LaTiSbO$_6$ (P312), window: 600 1400 | r²SCAN | wavenumber of the most intense Raman band in the 600–1400 cm⁻¹ region: 680 cm⁻¹ | Raman scattering efficiency of the strongest peak in the 600–1400 cm⁻¹ range: 302.9 10⁻⁹ per cm and steradian | combined scattering efficiency of all Raman peaks from 600 to 1400 cm⁻¹ (longitudinal optical phonons omitted): 438.0 10⁻⁹ per cm and steradian | Raman area ratio A$_{peak}$/A$_{total}$ (strongest peak within 600–1400 cm⁻¹ over full spectrum): 40 % | highest Γ-point phonon frequency without LO–TO splitting: 680 cm⁻¹